Calculated properties

MoZn₆ (space group Fm3̄m, cubic), Au on the Zn site, 1 in 24 | PET-OMAD-S (machine-learned potential) | substitution energy E_sub 0.2 eV
Nb6SnSe8 (space group P-3), Br substituting for Se (6-fold site), 1 in 16 | DFT-r2SCAN | substitution energy E_sub 1.1 eV
Zr₂PtS₆ (space group P3̄m1, trigonal), vanadium on the Pt site, 1 in 4 | rVV10 | substitution energy E_sub -0.5 eV
YSi2 (space group P6/mmm), Mg substituting for Y, 1 in 8 | DFT-r2SCAN | substitution energy E_sub 2.8 eV
In₃Au₃PdSn₂ (space group P3m1, trigonal), As on the Sn site (10-fold site), 1 in 8 | r2SCAN+SOC (remark: doubtful: it includes the strain energy of another functional's geometry) | substitution energy E_sub 0.6 eV
Cs₂PdHgBr₆ (space group I4/mmm, tetragonal), Cl on the Br site (next to 1 Pd), 1 in 24 | DFT-r2SCAN | substitution energy E_sub -0.2 eV
MgTi₅Ni₆ (space group C2/m, monoclinic), Hf on the Ti site (site 2 of 3), 1 in 10 | DFT-r2SCAN | substitution energy E_sub 0.1 eV
MnAu2 (space group Pnma), Zn substituting for Mn, 1 in 8 | SevenNet-0 (machine-learned potential) (remark: doubtful: it relaxed to a cell whose proportions differ from the given one's by over 8%) | substitution energy E_sub -0.4 eV
Li₄Ca₂MgSi₂N₆ (space group C2/m, monoclinic), In on the Si site, 1 in 4 | DFT-HSE06 (remark: doubtful: it includes the strain energy of another functional's geometry) | substitution energy E_sub 6.8 eV
Ti₄Pt₃NiGe₄ (space group Amm2, orthorhombic), P on the Ge site (next to 4 Pt), 1 in 8 | SOGGA11 (remark: doubtful: it includes the strain energy of another functional's geometry) | substitution energy E_sub 0.6 eV
Cu₇Zn (space group Fm3̄m, cubic), Au on the Zn site, 1 in 4 | OFR2 (remark: doubtful: it includes the strain energy of another functional's geometry) | substitution energy E_sub 0.2 eV
Ta₃W₃Mo₂ (space group Amm2, orthorhombic), Bi on the Ta site (next to 2 Mo, 2 Ta and 4 W), 1 in 12 | DFT-PBEsol | substitution energy E_sub 3.3 eV